First-principles data

Crystal; Symmetry; Case; Functional; Remark; Result
Cu substituting for one Ru atom at a depth of 0.2 Å in Ru/Si-terminated RuSi(110) (CsCl structure); -; -; rev-vdW-DF2; this method missed its lab check on pure metals; "energy to replace one ruthenium atom with copper using the elemental solids as reservoirs 0.93 eV; E_segr from a like site at 4.2 Å depth to this site (negative if exothermic) -1.24 eV"
a-In–Ga–Zn–O with cation ratio In:Ga:Zn = 3:1:1; -; O atom (bonded to 1 In, 1 Ga and 1 Zn at 1.83 to 2.06 Å), pristine structure from quench run 3; r²SCAN with semicore states; "such values missed their lab check; a learned potential made the glass"; ¹⁷O NMR quadrupolar coupling parameter C_Q 5.70 MHz
orthorhombic hafnium monosilicide (HfSi); Pnma, orthorhombic; (100) slab, outer planes as cut: Hf/Hf/Si/Si at depths of 0.0/1.0/1.9/2.5 Å, axes: 6.9 × 3.8 × 5.2 Å; rev-vdW-DF2; not checked against measurements; "E_surf (at mid-range chemical potentials) 3.26 J m⁻²; E_surf (Si-poor limit) 2.94 J m⁻²; E_surf (Si-rich limit) 3.58 J m⁻²"
Ir(111)-(2×2)-O (θ = 1/4, fcc sites); -; "Si atom (bonded to 3 H and N; one of 3 alike) of intact adsorbed trisilylamine, adsorbed at a surface density of 0.98 × 10¹⁴ per cm²"; RPBE ΔSCF on r²SCAN+rVV10 geometries; "not checked against measurements; at best metastable, as a reacted form is lower"; chemical shift of the silicon 2p3/2 binding energy relative to silicon bound to 3 H and N in SiH3(NSi2H6) vapour, after adding the work function that the surface has before adsorption -1.01 eV
aminated monoclinic HfO2(001), with 3.8 bridging NH2 and 3.8 bridging OH per nm²; -; reaction N-H* + Hf(NMe2)4 → N-Hf(NMe2)3* + HNMe2 (first ligand exchange), lateral cell area of 1.06 nm²; r²SCAN+rVV10; -; interatomic distance of the newly created Hf-N bond in the reaction product 2.13 Å
diamond (carbon); -; Pd_C, charge state +1, 1 unpaired electron, free-carrier scattering neglected, defect concentration 1 × 10²⁰ cm⁻³; HSE06 (partly with r²SCAN force constants) + T-matrix and Boltzmann transport; "the same calculation in r2SCAN missed its lab check on dopants that give free carriers; leaves out scattering by the defect's spin or reorientation; rough, as its spin state depends on the k-points"; "average rate of phonon scattering by defects at 4 THz 370 ns⁻¹; average rate of phonon scattering by defects at 6 THz 420 ns⁻¹; average rate of phonon scattering by defects at 8 THz 53 ns⁻¹; average rate of phonon scattering by defects at 12 THz 100 ns⁻¹; average rate of phonon scattering by defects at 16 THz 150 ns⁻¹; average rate of phonon scattering by defects at 24 THz 120 ns⁻¹"
monoclinic indium gallium zinc oxide (InGaZnO4); P2/m, monoclinic; (V_Zn + H_i) complex, Ga and Zn ordered in rows, charge -1, Cs symmetry, local vibrational mode: the highest of 3, mainly a stretch of O-H; HSE06 at r²SCAN's lattice; -; harm. freq. 3620 cm-1
reaction AlH(Cp)* → AlH* + (Cp)* on Al/Rh-terminated RhAl(110); -; -; r²SCAN+rVV10//rev-vdW-DF2; the same calculation in rev-vdW-DF2 missed its lab check; activation energy (E_a) relative to the adsorbed reactant state 0.35 eV